r2SCAN+rVV10 run on hydroxylated wurtzite ZnO(0001), with 5.6 bridging OH per nm², after adsorbing 0.9 HCl per nm², 1.08 nm² cell (remark: a rebuilt layer, which a real surface needn't reach; from a provisional projection; the polar slab has an unscreened field) finished: mean ICOHP per Cl–Zn bond, added Cl with 3 Zn neighbours = -0.93 eV, mean chlorine–zinc bond order (ICOBI) for added chlorine bound to 3 Zn = 0.15